With PET-OMat-S (machine-learned potential), we obtain for CaAg3Ga (I4mm) a bulk modulus K of 56 GPa.
Calculations on LaLuP2 (P4/mmm) with HSE12s yield a bulk modulus K of 83 GPa.
With PET-MAD-S 1.6 (machine-learned potential), we obtain for AgHg2InTe2Se2 (Fmm2) a bulk modulus K of 42 GPa.
Calculations on InGa4As5 (I-4) with DFT (PBEsol) yield a bulk modulus K of 66 GPa.
Calculations on KAlO3 (P4mm) with SevenNet-0 (machine-learned potential) (remark: doubtful: the cell is unstable against strain in DFT) yield a bulk modulus K of 56 GPa.
With HSE12, we obtain for Co3TlAl2 (P4/mmm) a bulk modulus K of 172 GPa.
Calculations on PtCo2Cu3 (P-6m2) with DFT (PBEsol) yield a bulk modulus K of 204 GPa.
Calculations on CuSbSn (F-43m) with DFT-LDA yield a bulk modulus K of 82 GPa.